Q: What does PBEsol give for Mg$_4$NiCu (No. 124)?
A: The bulk modulus is 62 GPa.

Task: estimate the SevenNet-l3i5 (machine-learned potential) result for Ba$_2$Mg$_6$SiGe$_2$ (No. 38).
Answer: bulk modulus 36 GPa

Task: estimate the SevenNet-0 (machine-learned potential) result for SrRh$_2$SiAs (No. 107).
Answer: bulk modulus 96 GPa

Task: estimate the HSE06 result for Ca$_2$PoTe (No. 123) (remark: doubtful: the differences between the cells may be largely numerical noise or rounding).
Answer: bulk modulus 37 GPa

Q: What does PET-OMat-S (machine-learned potential) give for Y2Ag2TeS3 (Cm)?
A: The bulk modulus is 57 GPa.

Task: estimate the PET-OMat-S (machine-learned potential) result for Ba$_2$AuCu (No. 38).
Answer: bulk modulus 23 GPa

Task: estimate the PBEsol result for Zr$_4$NbC$_5$ (No. 139).
Answer: bulk modulus 252 GPa

Q: What does PET-OMat-S (machine-learned potential) give for Na$_2$TlAs (No. 11)?
A: The bulk modulus is 17 GPa.